* the gas-phase reaction SiH2Me2 → SiMe2 + H2: CCSD(T)//PBE0-D3(BJ) (remark: the same calculation in ωB97M-V missed its lab check) ΔH‡_298K for a single step 276.2 kJ/mol
* the gas-phase reaction MoO2Br2 + Si(OOH)(OSiH3)3 → MoO(OOSi(OSiH3)3)(OH)Br2, second reactant: a molecular model of a hydroperoxide; surface modeled: silica: PBE0-D3(BJ)//ωB97X-D3(BJ) (remark: not checked against measurements; another of the model's groups binds in the highest saddle, which may lie too low) activation enthalpy at 298 K relative to the separated reactants on the singlet surface 48.8 kJ/mol
* gas-phase reaction SiCl3N(C(CH3)(NCH3))(CH3) → CH3NC(CH3)NCH2 + SiHCl3: optB88-vdW//PBE0-D3(BJ) (remark: the same calculation in ωB97M-V missed its lab check on main-group barriers) activation enthalpy ΔH‡ at 298 K, one step 217.4 kJ/mol
* the gas-phase reaction Ti(NMe2)3(OiPr) → Ti(NMe2)3(OH) + propene: CCSD(T)//PBE0-D3(BJ) (remark: not checked against measurements) ΔH‡_298K for a single step 268.1 kJ/mol
* the gas-phase silylation TaBr5 + SiHCl3 → Ta(SiCl3)Br4 + HBr: PW6B95-D3(BJ)//ωB97X-D3(BJ) (remark: not checked against measurements) activation enthalpy at 298 K relative to the separated reactants on the singlet surface 120.8 kJ/mol
* gas-phase reaction Al(N(CH3)2)2(MeCp) → Al(cyclo[C(CH2)CHCHCHCH])(N(CH3)2) + HN(CH3)2: RPBE//PBE0-D3(BJ) (remark: the same calculation in ωB97M-V missed its lab check on main-group barriers; the saddle lies below the separated products) activation enthalpy ΔH‡ at 298 K, one step 127.4 kJ/mol
* MoO2Br2 + SiH(CH3)3 → MoH(O)2Br + SiBr(CH3)3 (gas-phase ligand exchange): r2SCAN-D4//ωB97X-D3(BJ) (remark: not checked against measurements) activation enthalpy at 298 K relative to the separated reactants on the singlet surface 79.2 kJ/mol
* the gas-phase protolysis MoH2Cp2 + CH3OH → MoH(CH3O)Cp2 + H2: ωB97M-V//ωB97X-D3(BJ) (remark: this method missed its lab check on activation energies) activation enthalpy at 298 K relative to the separated reactants on the singlet surface 224.0 kJ/mol
* gas-phase oxidative addition Ru(C2H5)Cp(CO) + HI → RuH(C2H5)CpI(CO): ωB97M-V//ωB97X-D3(BJ) (remark: this method missed its lab check on activation energies) activation enthalpy at 298 K relative to the separated reactants on the singlet surface 18.3 kJ/mol
* reaction HfI4(g) + SiH4(g) → Hf(SiH3)I3(g) + HI(g): r2SCAN-D4//ωB97X-D3(BJ) (remark: not checked against measurements) activation enthalpy at 298 K relative to the separated reactants on the singlet surface 191.0 kJ/mol
* gas-phase reaction Zr(tBu)(NMe2)3 → ZrH(NMe2)3 + Me2C=CH2: r2SCAN-D4//PBE0-D3(BJ) (remark: not checked against measurements) ΔH‡_298K for a single step 119.2 kJ/mol
* gas-phase reaction PbH4 → PbH2 + H2: PBE0-D3(BJ) (remark: not checked against measurements) ΔH‡_298K for a single step 160.6 kJ/mol, one-step activation entropy at 298 K and 1 bar 22 J/(mol K)
* SiBr4 + BH3 → SiHBr3 + BH2Br (gas-phase ligand exchange): CCSD(T)//ωB97X-D3(BJ) (remark: not checked against measurements; its basis overbinds saddles with such heavy atoms, so the barrier is probably too low) activation enthalpy at 298 K relative to the separated reactants on the singlet surface 59.9 kJ/mol
* the gas-phase reaction Ti(vinyl)Cl3 → TiHCl3 + C2H2: CCSD(T)//ωB97M-V (remark: not checked against measurements; the saddle lies below the separated products) ΔH‡_298K for a single step 177.0 kJ/mol
* gas-phase insertion SiH(N(CH3)2)3 + SiH2 → CH3N(CH3)Si(N(CH3)2)(SiH3)N(CH3)CH3: r2SCAN-D4//ωB97X-D3(BJ) (remark: the same calculation in ωB97M-V missed its lab check on activation energies) activation enthalpy at 298 K relative to the separated reactants on the singlet surface -97.9 kJ/mol
* gas-phase reaction Si(nPr)Cl3 + NH3 → SiCl3(NH2) + C3H8: ωB97M-V//PBE0-D3(BJ) (remark: not checked against measurements; the barrier from the reactants' complex may be much higher) enthalpy of activation at 298 K (one step, relative to separated reactants) 207.8 kJ/mol, single-step activation free energy from separated reactants at 298 K and 1 bar 254 kJ/mol, single-step activation free energy from separated reactants at 500 K and 1 bar 285 kJ/mol, single-step activation free energy from separated reactants at 700 K and 1 bar 315 kJ/mol
* gas-phase reaction PbH2 → Pb + H2: ωB97M(2)//PBE0-D3(BJ) (remark: not checked against measurements; the products need a change of spin) ΔH‡_298K for a single step 92.8 kJ/mol